Calculated properties

According to GGA-PBE, TiWNb3Ru5 in Pm has a mean W-site bond distance (CN = 14) of 2.878 Å.